Computed values

Within PET-OMAD-S (machine-learned potential), Cs2AuCuTeSe (space group No. 1) is found to have a bulk modulus B of 14 GPa.

HfCu2Al (space group No. 194) was studied in PET-OMat-S (machine-learned potential), where its bulk modulus B equals 130 GPa.

RbKZrCl6 (space group No. 82) was studied in DFT-PBEsol, where its bulk modulus B equals 11 GPa.

Within DFT-PBEsol, LiPoO2Br (space group P21/m) is found to have a bulk modulus B of 39 GPa.